Calculated properties

Within r2SCAN+rVV10, a shorted capacitor with a tetragonal PbTiO₃ (001) ferroelectric layer (P4mm) on SrRuO₃(001) with SrO termination and under Pt(001) (17 cation planes thick, ending in TiO2, cubic perovskite SrRuO3 and fcc Pt strained to fit the film, abrupt single-domain model) (remark: not checked against measurements) is found to have a lower principal strain of the bottom electrode to fit the film (positive if tensile) of -1.0 %, a higher principal strain of the bottom electrode to fit the film (positive if tensile) of -1.0 %, a lower principal strain of the top electrode to fit the film (positive if tensile) of -1.4 % and a higher principal strain of the top electrode to fit the film (positive if tensile) of -1.4 %.
Within binary-encounter-Bethe (BEB) theory on G0W0 levels//ωB97X-D3(BJ), gaseous Ga(SiCl3)Cl2 (name: dichloro(trichlorosilyl)gallium) (remark: not checked against measurements) is found to have an electron energy at the peak of the ionisation cross section of 70 eV.
Within collision-limit rate theory on r2SCAN-D4//ωB97X-D3(BJ), the gas-phase ligand-exchange reaction CoCl₂ + Al(C₂H₅)₃ → Co(C₂H₅)Cl + Al(C₂H₅)₂Cl (remark: not checked against measurements; no saddle was found, and the real rate may be far lower; one step's saddle wasn't found in DFT; the pair may be trapped as a complex) is found to have an upper-bound log₁₀[k∞(100 °C)/(cm³ molec⁻¹ s⁻¹)] of -9.5, an upper-bound log₁₀[k∞(200 °C)/(cm³ molec⁻¹ s⁻¹)] of -9.5, an upper-bound log₁₀[k∞(300 °C)/(cm³ molec⁻¹ s⁻¹)] of -9.5 and an upper-bound log₁₀[k∞(400 °C)/(cm³ molec⁻¹ s⁻¹)] of -9.4.
Sr,Mo-codoped polar orthorhombic HfO₂ (Pca2₁) with 6.25% Sr and 6.25% Mo on the cation sites (zero stress, one Hf₂₈Sr₂Mo₂O₆₄ special quasirandom structure (SQS)) was studied in HSE (remark: not checked against measurements; uncertain, as one strain is very soft), where its arithmetic mean of the Voigt and Reuss bulk moduli equals 134 GPa and its Hill average of the shear modulus, μH equals 83 GPa.
Within TASK, near-interfacial oxygen vacancy in the GeO₂/Ge(001) system (interface 2, depth 0.9 Å into a-GeO₂, 2 germanium neighbors) (remark: one site in one model; one charge is only metastable; the same calculation in HSE06 missed its lab check) is found to have a Fermi energy relative to the Ge VBM at which charge states +2 and +1 are equally stable of -0.25 eV, a Fermi energy relative to the Ge VBM at which charge states +2 and 0 are equally stable of -1.17 eV, a Fermi energy relative to the Ge VBM at which charge states +1 and 0 are equally stable of -2.08 eV, a Fermi energy relative to the Ge VBM at which charge states 0 and -1 are equally stable of 1.64 eV and a Fermi energy relative to the Ge VBM at which charge states 0 and -2 are equally stable of 1.11 eV.
An O atom (bonded to 1 In and 3 Zn; to 1 In and 2 Zn without the defect; 3.22 Å from the defect) at interstitial H (charge -1; as H on metal; nearest metals Zn at 1.6 Å, Zn at 1.8 Å, Zn at 2.9 Å, In at 2.9 Å and In at 3.1 Å) in amorphous In-Zn oxide (In:Zn = 2:1) was studied in HSE06 on r2SCAN geometries (remark: such values missed their lab check; a learned potential made the glass; usually not the lowest form at this charge), where its ¹⁷O quadrupole coupling C_Q (eQV_zz/h) equals 2.39 MHz.
Mg on In's site next to Sn on In's site in bixbyite In2O3 (Ia-3) (charge +1, spin 1/2, on the In site with 6 O at a mean 2.18 Å and the In site with 6 O at a mean 2.19 Å, about C1 symmetry) was studied in r2SCAN on HSE06 geometries, where its summed spin population Σρ(In) equals -0.02 electrons, its summed spin population Σρ(Mg) equals -0.01 electrons, its summed spin population Σρ(O) equals 1.03 electrons and its summed spin population Σρ(Sn) equals 0.00 electrons.
the decomposition of adsorbed SiF₃CH₃ to adsorbed SiF₂CH₃ and adsorbed F on silicon-terminated HfSi(210) (indexed with b < c < a) was studied in harmonic transition-state theory on optB88-vdW//rev-vdW-DF2 (remark: the same calculation in rev-vdW-DF2 missed its lab check on barriers; DFT didn't follow the whole path), where its log10 of the rate constant of the forward reaction in s⁻¹ at 200 °C equals 8.2, its log10 of the rate constant of the forward reaction in s⁻¹ at 300 °C equals 9.0, its log10 of the rate constant of the forward reaction in s⁻¹ at 400 °C equals 9.5, its log10 of the backward rate constant in site⁻¹ s⁻¹ at 300 °C and unit coverages equals 3.8 and its reactive sticking coefficient at 300 °C (log10) equals -1.7.
Within one-shot HSE06 on r2SCAN+rVV10 orbitals and geometries, a free-standing (100) film of 6 cation layers cut from polar orthorhombic (Pca21) ZrO2 (polar axis c, 1×2 cell, bare, doped with 1 La for Zr and 1 F for O per 51 Å² cell, dopants in the second cation layer) (remark: not checked against measurements; the k-mesh can miss a band edge) is found to have a vacuum level on the side nearer the dopants minus the valence band edge energy of 8.90 eV, an E_vac − E_VBM at the far surface of 8.35 eV, an electron affinity of the surface near the dopants of 3.67 eV, an EA (far face) of 3.12 eV and a calculated band-gap energy (counting any surface states) of 5.22 eV.
the gas-phase ligand exchange Al(C2H5)F2 + Zn(C2H5)2 → Al(C2H5)2F + Zn(C2H5)F was studied in r2SCAN-D4//ωB97X-D3(BJ) (remark: not checked against measurements), where its molar reaction enthalpy ΔrH at T = 298 K equals 74.9 kJ mol⁻¹.
Within r2SCAN+rVV10, an F atom (in C4F3; bonded to C; F-C 1.34 Å; one of 2 alike) of reacted hexafluorobutadiene (split into 3 × F (on Al) and C4F3 (on Al and N)) on clean AlN(101̄0) (surface coverage 1.08 nm⁻²) (remark: other products may be lower) is found to have a z coordinate relative to the highest non-hydrogen atom of the slab without adsorbate of 3.0 Å.
H₂ on Si-precovered (13.4 nm⁻²) Ni-terminated δ-Ni₂Si(100), b<a<c (1.05 nm² of surface per periodic cell) was studied in optB88-vdW//rev-vdW-DF2 (remark: the same calculation in rev-vdW-DF2 missed its lab check on clean surfaces; it binds differently on the clean surface), where its change in adsorption energy relative to the clean surface (positive = weaker binding) equals 0.42 eV.
Within RPBE at r2SCAN's lattice, the Sc-B pair (Sc_{Mg}–B_{Mg}) in cubic MgO (magnesium oxide) (Fm3̄m, No. 225) (charge -1, Cs symmetry, local vibrational mode: the only one, mainly a stretch of O-B) (remark: its lab check passed, but had no case like this) is found to have a harmonic wavenumber ν̃ of 1040 cm⁻¹.
Within r2SCAN on HSE06 geometries, In on Hf's site next to In on Hf's site in monoclinic HfO2 (P21/c) (charge -1, spin 1/2, about C1 symmetry, nucleus: Hf with 7 O at 2.04 to 2.27 Å, 4.78 Å from the atom with the most spin) (remark: this charge is never the stable one; the isotropic part lacks core polarization) is found to have an isotropic hyperfine coupling constant of ¹⁷⁷Hf of 1.75 MHz and a ¹⁷⁷Hf dipolar HFC A_dip (A∥ = A_iso + 2A_dip) of 0.86 MHz.
cubic TaC (tantalum carbide) (Fm3̄m, No. 225) was studied in RPBE on rescaled r2SCAN geometries (remark: not checked against measurements), where its area-normalized bulk ballistic conductance G_bal/A along [101̄] at 300 K equals 1.06 ×10¹⁵ S/m².
The band of the W-O stretch of O bonded to Ga and W (mixed with the Ga-O stretch of O bonded to Ga and W; one mode per cell) at the reacting site after the step O-WF5* + H2O → O-WF4(OH)* + HF (earlier: WF6 binds at O-H and loses F as HF) on amorphous InGaZnO₄ slab bearing 6.9 OH per square nanometer of surface (cell covering 1.2 square nanometres) was studied in GGA-PBEsol (remark: one small patch, and a learned potential made the glass; the product may have lower forms), where its mean bond distance of the stretching bonds equals 1.807 Å.
An In atom (bonded to 4 O; to 5 O without the defect; 2.46 Å from the defect) at an O vacancy holding two H (charge +2; as one H on metal and a hydroxyl; the missing O was bonded to 4 In; nearest metals In at 2.1 Å, In at 2.5 Å, In at 2.6 Å, In at 3.1 Å and In at 3.7 Å) in In-Ga-Zn oxide (amorphous, 3:1:1 metal atomic ratio) was studied in HSE06 on r2SCAN geometries (remark: such values missed their lab check, which had only other elements; a learned potential made the glass), where its C_Q(¹¹⁵In) equals -294 MHz.
the gas-phase ligand exchange Rh(acac)(cod) + AlI3 → Rh(cod)I + Al(acac)I2 (acac: acetylacetonate, cod: 1,5-cyclooctadiene) was studied in transition-state theory with Eckart tunneling on ωB97M-V//ωB97X-D3(BJ) (remark: not checked against measurements; a far lower saddle may exist; overstated, as the saddle lies below the reactants; another path may be far faster), where its common logarithm of the limiting high-pressure reaction probability per collision at 100 °C equals -0.4, its common logarithm of the limiting high-pressure reaction probability per collision at 200 °C equals -1.7, its common logarithm of the limiting high-pressure reaction probability per collision at 300 °C equals -2.6 and its common logarithm of the limiting high-pressure reaction probability per collision at 400 °C equals -3.2.
Within ωB97X-D3(BJ), the protolytic cleavage of a ligand from InCl₃ by CH₃C(O)OH yielding In(CH₃C(O)O)Cl₂ and HCl in the gas phase is found to have a r(In–O) for the bond formed in the first product of 2.16 Å, a Mayer's bond order for the new indium-oxygen bond in the first-listed product of 1.01, a Hirshfeld stockholder charge on the first product's indium atom of 0.69 e, an interatomic distance R(H-Cl) of the newly created bond in the second product of 1.28 Å and a H–Cl Mayer bond order in the second product (new bond) of 0.99.
the reaction AlH3(N(CH3)3)* → AlH3* + N(CH3)3* on Al-terminated Al3Ti(110) precovered with 7.1 CH3 per nm² (1.4 nm² cell) was studied in harmonic transition-state theory on RPBE//rev-vdW-DF2 (remark: the layer has a lower arrangement that the search missed; the search may have missed a lower arrangement of the layer; the layer is metastable; may be too fast, as any rise to the separated fragments isn't counted), where its log10 of the unblocked reaction probability per gas-surface encounter at 300 °C (no blocking by the layer) equals -13.4.
Within rev-vdW-DF2, the reaction Co(CH2CHCH2)(CO)3* → Co(CH2CHCH)(CO)3* + H* on Co/Si-terminated CoSi(100) precovered with 6.4 Cl per nm² (1.56 nm² cell) (remark: this method missed its lab check on clean surfaces' barriers; the barrier may be too high, as the path starts above the reactants' lowest state; the surface itself rearranges; the layer rearranges into a higher form than its reference, and a lower one may exist; any barrier to entering the layer is left out) is found to have a transition-state energy relative to the gas-phase reactant of 0.13 eV.
N_O defect near the interface between amorphous HfO₂ and the amorphous InGa₃Zn₂O₈ beneath it (1.5 Å into the amorphous InGa3Zn2O8 from interface 1, at a site bonded to 2 Ga + 1 Hf, Fermi level at the VBM of amorphous InGa3Zn2O8, against N2 molecules and O2 molecules) was studied in r²SCAN (remark: one site in one model; includes a wider rearrangement of the stack; not converged with the cell's size; not checked against measurements), where its E_form(q = +1) equals 2.42 eV.
Within LAK on r2SCAN geometries, an O atom (neighbours Ga at 1.98 Å (which has 4 O), Zn at 2.03 Å (4 O), Zn at 2.09 Å (4 O), Zn at 2.09 Å (4 O); 2.44 Å from the defect) at an O vacancy holding two H (charge +1; as H2; the missing O was bonded to 2 Ga and 2 Zn; nearest metals Ga at 2.2 Å, Ga at 2.3 Å, Zn at 2.3 Å, Zn at 2.4 Å and Zn at 3.4 Å) in amorphous Ga-Zn oxide (Ga:Zn = 2:1) (remark: a learned potential made the glass; this form is never the stable one in HSE06) is found to have an atomic s spin population ρs in the PAW sphere of 0.006 electrons and a spin-up minus spin-down p occupancy of the atom's PAW sphere of 0.046 electrons.
aniline adsorbed on amorphous Si3N4 with 4.3 F and 4.3 NH per nm² (adsorbed without dissociation, 0.86/nm²) was studied in HSE06-D3//r2SCAN+rVV10 (remark: not checked against measurements; one small patch, and a learned potential made the glass; the surface is metastable, as it has a lower form), where its adsorption energy (negative if bound) equals -1.01 eV.